Simulation summary

Calculations on RuAl (CsCl prototype), Σ5 (210)[001] symmetric tilt GB, Mn on Al site (most stable site, solute coverage of 1 atom per 1.19 nm²) with r²SCAN yield a solute-to-nearest-Ru distance for the Mn solute of 2.57 Å, a solute-to-nearest-Al distance for the Mn solute of 2.74 Å, a Bader charge on the Mn solute atom of 0.71 e, a Hirshfeld-projected local moment on the Mn impurity atom of 3.36 μB and a Voronoi volume V$_V$ of solute Mn of 14.3 Å³.